First-principles data

Crystal, System, Functional, Remark, Result
interstitial H in amorphous In-Hf-Zn oxide (In:Hf:Zn = 3:1:2), 145-atom sample no. 6, HSE06, "a learned potential made the glass; the activation energy is too high, to judge by measurements on In-Ga-Zn oxides; corrected for the glass's own relaxation", long-range migration barrier from the deepest site (charge +1) 1.70 eV
interstitial H in amorphous In-W oxide (In:W = 5:1), 165-atom sample no. 4, DD-PBE0, "a learned potential made the glass; the activation energy is too high, to judge by measurements on In-Ga-Zn oxides", long-range migration barrier from the deepest site (charge +1) 1.37 eV
H interstitial in amorphous In-Ga-Sn-Zn-O with atomic ratio In:Ga:Sn:Zn = 2:1:1:2, "145-atom cell, configuration 5", DD-PBE0, "a learned potential made the glass; the activation energy is too high, to judge by measurements on In-Ga-Zn oxides", long-range migration barrier from the deepest site (charge +1) 1.40 eV
interstitial H in amorphous In-Sn-Zn oxide (In:Sn:Zn = 1:1:1), 150-atom sample no. 1, r2SCAN, "a learned potential made the glass; the activation energy is too high, to judge by measurements on In-Ga-Zn oxides", long-range migration barrier from the deepest site (charge +1) 1.58 eV
H interstitial in 3:1:2 (In:Sn:Zn) amorphous In-Sn-Zn oxide, "145-atom cell, configuration 5", r2SCAN, "a learned potential made the glass; the activation energy is too high, to judge by measurements on In-Ga-Zn oxides", long-range migration barrier from the deepest site (charge +1) 1.24 eV
interstitial H in amorphous In-Si oxide (In:Si = 5:1), 155-atom sample no. 2, DD-PBE0, "a learned potential made the glass; the activation energy is too high, to judge by measurements on In-Ga-Zn oxides", long-range migration barrier from the deepest site (charge +1) 1.34 eV
an O vacancy in amorphous In-Ga-Zn oxide (In:Ga:Zn = 5:1:3), 168-atom sample no. 2, HISS, a learned potential made the glass; not checked against measurements; corrected for the glass's own relaxation, long-range migration barrier from the deepest site (charge +2) 1.97 eV